## hydroxylated bixbyite In2O3(111) surface with a bridging OH density of 3.4 nm⁻², reaction O-InMe2* + O3 → O-InMe(CH2-OOOH)* (oxidant's insertion; following O-H* + InMe3 → O-InMe2* + CH4; the grafted In is bonded to one O and one OH of the surface), 1.78 nm² cell
r2SCAN+rVV10 results
ZPE(TS) − ZPE(adsorbed state): -0.20 eV
change in the transition-state energy on including ZPE, versus separated reactants: -0.13 eV
ΔE_ZPE of adsorption, prior to reaction: 0.07 eV
ZPE(product) − ZPE(separated reactants): 0.14 eV

## polar orthorhombic (Pca21) ZrO2 with Ca on 3.12% of the cation sites, compensating vacancies on 1.56% of the O sites and uncompensated vacancies on 3.12% of the O sites, stress-free, one quasi-random Zr31CaO61 cell, uniform polarization reversal with the polar and spacer layers swapping roles
DFT-PBEsol results
remark: not checked against measurements; an electronic state is unsure
barrier height for polarization switching: 36.9 meV per formula unit
energy of the polarization-reversed state with respect to the starting state, for a fixed dopant arrangement: 25.9 meV per formula unit
c-axis spontaneous polarization, half the polarization change on switching: 51.3 μC/cm²

## GaAs (space group F-43m), interstitial F at the Ga core of the perfect 60° dislocation, Burgers vector 1/2⟨110⟩, line along ⟨110⟩, glide plane (111), core structure: glide set, with a 5/7 ring and a single period, one defect per 16.0 Å of line
HSE06 on r2SCAN geometries results
remark: the same calculation in r2SCAN missed its lab check in Si; includes the potential of a charged line, which depends on the cell
E_b to the dislocation (E_b > 0 attractive), E_F − E_VBM = 0.17 eV: 1.88 eV
E_b to the dislocation (E_b > 0 attractive), E_F − E_VBM = 1.08 eV: 1.40 eV

## monoclinic zirconium oxide (space group P21/c), complex formed by Cl on the O site and Nb on the Zr site (ClO–NbZr), charge +1, spin 1/2, on the O site with 3 Zr at a mean 2.09 Å, about C1 symmetry, nucleus: Cl with 1 Nb at 2.37 Å, 2 Zr at 2.45 to 2.62 Å and 3 O at 2.63 to 2.70 Å, part of the defect, 2.37 Å from the atom with the most spin
DD-PBE0 on HSE06 geometries results
remark: the isotropic part lacks core polarization
Fermi contact term for ³⁵Cl: -5.12 MHz
A_aniso(³⁵Cl) (A∥ = A_iso + 2A_aniso): 1.73 MHz

## reaction MoH2Cp2(g) + 7 NH3(g) → MoN(s) + 2 C2H2(g) + 6 HCN(g) + 23/2 H2(g)
optB88-vdW//rev-vdW-DF2 results
remark: this method missed its lab check, putting depositions too far uphill
reaction energy (electronic): 15.29 eV
Δ_rG at 200 °C, p_i = 1 bar for every gas: 5.16 eV
Δ_rG at 300 °C, p_i = 1 bar for every gas: 3.59 eV
Δ_rG at 400 °C, p_i = 1 bar for every gas: 1.99 eV

## carbon interstitial (C_i) in the vicinity of the Al2O3–4H-SiC(0001) interface, 0.6 Å into the amorphous Al2O3 from interface 2, the C face, (000-1), of 4H-SiC against Al2O3, bonded to 1 C + 1 O at charge +2, bonded to 1 Al + 1 C + 1 O at charge -4
HISS results
remark: one site in one model; includes a wider rearrangement of the stack; not converged with the cell's size; the same calculation in HSE06 missed its lab check
(0/-4) charge transition level above the VBM of 4H-SiC: 2.29 eV

## a-In-Zn-O (cation ratio In:Zn = 2:1), O atom (of those within 4 Å) whose 1s level changes most at an O vacancy (charge 0)
r2SCAN ΔSCF results
remark: not checked against measurements; a learned potential made the glass; some sites may ionize in a larger cell; some sites aren't minima in HSE06; some sites include a lasting rearrangement of the glass
mean O 1s core-level binding-energy shift over 23 sites (relative to the O mean in the defect-free film): -0.10 eV
E_b(O 1s, lowest of 23 sites) − E_b(O 1s, defect-free film mean): -0.92 eV
highest of 23 site-resolved oxygen 1s binding-energy shifts, with the oxygen mean in the defect-free film taken as zero: 0.40 eV
1σ spread of the O 1s core-level binding-energy shift over 23 sites: 0.29 eV
average O 1s binding energy shift of the 7 O atoms coordinated by 3 In, with respect to the O average in the defect-free film: -0.25 eV
O 1s core-level shift (CLS) from the mean O 1s binding energy of the defect-free film, averaged over the 6 sites with 3 In and 1 Zn nearest neighbours: 0.14 eV

## hydroxylated α-Al2O3(0001) with 15.3 bridging OH per nm², reaction O-H* + (O)2SiH2* → (O)3SiH* + H2 (later ligand exchange; following O-H* + SiH2Cl2 → O-SiH2Cl* + HCl and then O-H* + O-SiH2Cl* → (O)2SiH2* + HCl; the grafted Si is bonded to two O of the surface), 1.37 nm² cell
r2SCAN+rVV10 results
highest occupied orbital energy E_HOMO of the unreacted slab (vacuum level at zero): -5.93 eV
lowest unoccupied eigenvalue of the slab prior to the step (E_vac = 0): -0.70 eV
out-of-plane dipole moment change per cell from the starting surface to the transition state (outward positive): -0.38 e Å

## gallium-doped Zn2SnO4 (P4122) with Ga substituting on 3.12% of Zn sites (7.7×10²⁰ cm⁻³), periodic array of neutral dopants, site beside 6 O, at the undoped r2SCAN lattice, site symmetry 2, no spin-orbit coupling
DFT (r2SCAN) results
remark: not checked against measurements; another form is close in energy, and other methods may prefer it
rigid-band E_F − E_CBM of the pure host at equal electron concentration: 0.966 eV
rigid-band density of states at the Fermi level of the undoped host at the same electron concentration: 1.5e+21 per eV per cm³

## homogeneous gas reaction in which SiF2(CH2CH3)2 and Zn(C2H5)2 swap ligands to yield SiF(CH2CH3)3 and Zn(C2H5)F
PBE0-D3(BJ)//ωB97X-D3(BJ) results
remark: not checked against measurements
H(products) − H(reactants) at 298 K: 35.9 kJ mol⁻¹

## N on O's site near the interface of amorphous Al2O3 on amorphous InGa3Zn2O8, 2.5 Å into the amorphous InGa3Zn2O8 from interface 1
hybrid DFT (HSE06) results
remark: one site in one model; a metastable level; this method missed its lab check
thermodynamic transition level ε(0/-1) relative to the valence band maximum of amorphous InGa3Zn2O8: 1.65 eV

## trigonal Al3 Ni2 (space group P-3m1), migration of the Ar interstitial
PBEsol on rescaled r2SCAN geometries results
remark: not checked against measurements; reaching this path from the most stable site may cost more
migration energy for three-dimensional diffusion excluding zero-point energy: 3.12 eV
ZPE-corrected 3D migration barrier (ZPE from r2SCAN): 3.10 eV

## diffusion of subsurface O toward the Ni/Si-terminated NiSi(010) surface, axes b < a < c, the most weakly bound atom of an adsorbed layer of 5.2 O atoms/nm² (3 per cell), with the others left on the surface, from its most stable site up to 2.15 Å deep to that on the surface
RPBE on rescaled rev-vdW-DF2 geometries results
remark: not checked against measurements; a whole plane shifted sideways, so it may depend on the slab's size; metastable, as a structure with a displaced host atom lies lower; a lower route may have been missed
overall barrier height excluding zero-point energy: 0.33 eV

## inward diffusion of C at the Ru/Si-terminated CsCl-type RuSi(110) surface, 1.4 C atoms/nm², from its most stable site up to 2.15 Å deep to that 2.15 to 4.3 Å deep
rev-vdW-DF2 results
remark: not checked against measurements; not the effective barrier, as the route passes a lower minimum that would trap the atom
E_TS − E_IS without zero-point energy: 2.05 eV

## elementary step MoF5* + SiCl3* → MoF4* + SiCl3F* on Si-terminated Mo5Si3(110)
optB88-vdW//rev-vdW-DF2 results
remark: the same calculation in rev-vdW-DF2 missed its lab check; a much lower path may exist; further bonds break past the saddle
activation energy relative to the separately adsorbed reactants: 1.56 eV

## amorphous indium gallium zinc oxide (In:Ga:Zn = 5:1:6 in atomic ratio) with interstitial hydrogen, 162-atom sample no. 5, Fermi level at the conduction band minimum, against ½H2
HISS results
remark: a learned potential made the glass; not checked against measurements
E_form at the most stable site (q = -1, hydride only for q = -1): 0.12 eV

## OH-terminated α-cristobalite SiO2(101), 4.9 single SiOH/nm², reaction O-V(NEtMe)3* + H2O → O-V(NEtMe)2(OH)* + HNEtMe (co-reactant's ligand exchange; following O-H* + V(NEtMe)4 → O-V(NEtMe)3* + HNEtMe; the grafted V is bonded to one O of the surface), 1.63 nm² cell
ωB97M-V//r2SCAN+rVV10 with a CCSD(T) cluster correction results
remark: not checked against measurements
energy of adsorption before reaction, with negative values for bound states: -0.59 eV
overall reaction energy, from separated reactants to separated products: 0.01 eV
reaction energy to the adsorbed product state, referenced to the separated reactants, before desorption: -0.79 eV
ΔE_des of the gaseous product: 0.80 eV

## reaction Rh(EtCp)(CO)2(g) + 0.4565 (CH3)3CNH2(g) → Rh(s) + 1.196 cyclo[C(CHCH3)CHCHCHCH](g) + 2 HCHO(g) + 0.4565 HCN(g)
rev-vdW-DF2 results
remark: this method missed its lab check, putting depositions too far uphill
reaction energy (electronic): 3.61 eV
Δ_rG at 200 °C, p_i = 1 bar for every gas: 1.72 eV
Δ_rG at 300 °C, p_i = 1 bar for every gas: 1.38 eV
Δ_rG at 400 °C, p_i = 1 bar for every gas: 1.05 eV

## clean Si(111)-(2×2) adatom–rest-atom surface, etch step SF4(g) → F (on 1 Si) + SF3 (on 1 Si) (SF4 breaking its S-F bond), 1.54 nm² cell
HSE06-D3(BJ)//r2SCAN+rVV10 results
remark: not checked against measurements
energy of adsorption before the reaction step (negative if bound): -0.46 eV
reaction energy with the separated reactants as the zero of energy: -3.92 eV

## diffusion of the pair of substitutional Cu and a vacancy on Rh sites along the Σ3 (112)[1-10] symmetric tilt grain boundary in CsCl-type RhAl
DFT-PBEsol results
remark: not checked against measurements
migration activation energy E_a,m parallel to [1-10]: 3.39 eV

## HfZrO4 (space group Pc), Sc on Hf's site next to interstitial H, polar orthorhombic phase, Hf and Zr in alternate (001) planes, charge +1, spin 1/2, about C1 symmetry, nucleus: H with 1 O at 0.98 Å, 1 Sc at 2.28 Å and 1 Zr at 2.49 Å, part of the defect, 3.14 Å from the atom with the most spin
PBEsol on HSE06 geometries results
isotropic ¹H HFCC a_iso: -0.27 MHz
T(¹H) (A∥ = A_iso + 2T): 1.38 MHz
spin density integrated over the atom's Voronoi cell: 0.000 electrons

## tetragonal SrTiO3 (space group I4/mcm), Au on Ti's site, charge 0, spin 1/2, about C1 symmetry, nucleus: O with 1 Ti at 1.95 Å, 1 Au at 1.99 Å and 3 Sr at 2.63 to 2.81 Å, 1.99 Å from the atom with the most spin
r2SCAN on HSE06 geometries results
remark: this charge is never the stable one; some of the distortion may be the host's own; in a test radical the isotropic part was over 25% off the all-electron value
¹⁷O A_iso: -15.1 MHz
uniaxial hyperfine constant b of the oxygen-17 nucleus (A∥ = a + 2b): -4.47 MHz

## a-In-Ga-O (cation ratio In:Ga = 1:2), O atom (bonded to 2 In and 1 Ga at 1.80 to 2.20 Å), defect-free, quenched sample 4
HSE06 on r2SCAN geometries results
remark: such values missed their lab check; a learned potential made the glass
C_Q(¹⁷O): 3.43 MHz

## amorphous In-Ga oxide (In:Ga = 1:1), In atom (bonded to 6 O; 3.82 Å from the defect) at an O vacancy (charge +2; the missing O was bonded to 3 In and 1 Ga; nearest metals In at 2.3 Å, Ga at 2.4 Å, In at 2.6 Å, In at 2.8 Å and In at 3.8 Å)
LAK on r2SCAN geometries results
remark: such values missed their lab check, which had only other elements; a learned potential made the glass
C_Q(¹¹⁵In): -76 MHz

## CCHCHCHCHC on the (100) surface of iridium
rev-vdW-DF2 results
net atoms-in-molecules (AIM) charge of the adsorbate: -0.89 e
ΔWF on adsorption, 1.19 nm² per adsorbate: -0.74 eV
highest harmonic wavenumber of the adsorbate: 2979 1/cm

## a-In-Zn-O (cation ratio In:Zn = 1:3), In atom (bonded to 6 O; 3.32 Å from the defect) at an O vacancy holding one H (charge -1; as H on metal; the missing O was bonded to 1 In and 3 Zn; nearest metals In at 1.7 Å, Zn at 1.9 Å, Zn at 2.0 Å, Zn at 2.2 Å and Zn at 3.1 Å)
DFT (r2SCAN) results
remark: not checked against measurements; a learned potential made the glass; it may ionize in a larger cell; metals trap two of the electrons, and in HSE06 such forms are almost never as stable as charge +1; without the cell's charged background, about 0.2 eV higher per unit of positive charge; with the core hole its sign may differ
initial-state chemical shift of the In 1s binding energy from its mean in the defect-free film: 0.45 eV
initial-state chemical shift of the In 1s XPS binding energy from the same atom's defect-free value: 0.10 eV

## trigonal Ta2C (tantalum hemicarbide) (space group P-3m1), Rh on the C site (RhC), rich limits set by the pure elements or spontaneous vacancies, ignoring other compounds
RPBE on r2SCAN geometries results
remark: not checked against measurements
dissolution energy of Rh from bulk Rh (Ta-rich): 4.09 eV
dissolution energy of Rh from bulk Rh (C-rich): 6.08 eV

## (000-1)-oriented 4H-SiC with all top-layer C atoms capped 1:1 by H, O atom (in HO2; bonded to O, and to C of the surface) of reacted O2 (turned into HO2 (with H from the slab, on C)), coverage 1.02 per nm²
r2SCAN ΔSCF on r2SCAN+rVV10 geometries results
remark: not checked against measurements; other products may be lower; less sure, as electrons probably drifted into a level that the hole pulls down
O 1s XPS peak shift in binding energy, referenced to O with 2 bonded H neighbours in H2O vapour: -3.40 eV
O 1s BE shift due to final-state effects, referenced to O with 2 bonded H neighbors in H2O vapor: -4.40 eV

## HfO2 (space group Pca21), Si on Hf's site next to Ti on Hf's site, in its lowest form at each charge
hybrid DFT (HSE06) results
remark: not checked against measurements
ΔE_f (q = 0) at a hydrostatic volume change ΔV/V_0 = -1.5%: -121 meV
ΔE_f (q = 0) at a hydrostatic volume change ΔV/V_0 = +1.5%: 88 meV
formation energy at -2% (001) biaxial strain relative to the unstrained crystal, q = 0: -135 meV
formation energy at +2% (001) biaxial strain relative to the unstrained crystal, q = 0: -171 meV
change in defect formation energy at -1% strain under uniaxial stress along [100], charge state 0: 96 meV
change in defect formation energy at +1% strain under uniaxial stress along [100], charge state 0: -126 meV

## W_Hf + V_S complex in suspended monolayer 1T-HfS2
dielectric-dependent range-separated hybrid r2SCAN results
remark: such values missed their lab check
transition level ε(0/−1) measured from the VBM: 2.55 eV
transition level ε(0/−1) measured down from the CBM: 0.51 eV
vacuum-referenced (0/-1) charge transition level: -4.95 eV

## rhombohedral bismuth triselenide, F interstitial (F_i)
DD-RSH-CAM results
remark: a lower state may be missing; spin-orbit coupling matters here, and is left out; this method missed its lab check
transition level ε(+1/−1) measured from the VBM: 0.28 eV
transition level ε(+1/−1) measured down from the CBM: 0.47 eV

## O-site N with added H close to the a-Al2O3/a-InGaZnO4 interface, 6.5 Å into the amorphous InGaZnO4 from interface 1
TASK results
remark: one site in one model; a metastable level in HSE06; the glass itself may hold the carrier; the passivant doesn't stay bonded at the defect; the same calculation in HSE06 missed its lab check
thermodynamic transition level ε(+1/0) relative to the valence band maximum of amorphous InGaZnO4: 0.09 eV